First-principles data

When H₃Si-OCF₃ splitting off COF₂ is calculated with MP2 (PySCF), the barrier is 1.422 eV and the reaction energy is -0.121 eV.

We ran CCSD(T) (PySCF, jul-cc-pV(D+d)Z) on F₃Si-OSiF₃ reacting with HF + CH₃OH and found that its barrier is -0.489 eV and its reaction energy is -0.211 eV.

We ran OrbMol (a learned potential, on PBE0 structures) on F₃Si-CF₃ splitting off CF₂ and found that its barrier is 1.165 eV and its reaction energy is 0.461 eV.

When the reaction of HF with F2(H3SiO)Si-OCF3 is calculated with B3LYP-D4 (Psi4), the barrier is 1.101 eV and the reaction energy is -0.365 eV.

When attack on H₂(H₃C)Si–OSiF₃ by two HF molecules is calculated with OrbMol (a learned potential, on PBE0 structures), the barrier is 0.605 eV and the reaction energy is -0.187 eV.

When attack on F(HO)₂Si–OSiH₃ by two HF molecules is calculated with CCSD(T) at the basis limit, the barrier is 0.136 eV and the reaction energy is -0.132 eV.

When H₃Si-OCF splitting off CO is calculated with ωB97M-V (PySCF), the barrier is 0.482 eV and the reaction energy is -2.189 eV.

We ran CCSD(T) at the basis limit on the CF₂ + F₃Si–OSiF₃ exchange reaction and found that its barrier is 1.573 eV and its reaction energy is -0.252 eV.

We ran MP2 (Psi4) on the HF + H₃Si-OCF₃ reaction and found that its barrier is 1.095 eV and its reaction energy is -0.309 eV.

We ran MP2 (Psi4, basis: jun-cc-pV(Q+d)Z) on HF₂Si-OCF₃ splitting off COF₂ and found that its barrier is 1.308 eV and its reaction energy is -0.274 eV.

We ran CCSD(T) at the basis limit on F₃Si-OCHF₂ splitting off HCOF and found that its barrier is 1.219 eV and its reaction energy is -0.326 eV.

We ran OrbMol (a learned potential, on PBE0 structures) on attack on H₂(H₃SiO)Si–OCF₃ by two HF molecules and found that its barrier is 0.391 eV and its reaction energy is -0.368 eV.

We ran OrbMol (a learned potential, on PBE0 structures) on C2F4 leaving F3Si-CF2CF3 and found that its barrier is 1.923 eV and its reaction energy is -0.089 eV.

When CF2 leaving (H3C)3Si-CF3 is calculated with OrbMol (a learned potential, on PBE0 structures), the barrier is 1.665 eV and the reaction energy is 0.761 eV.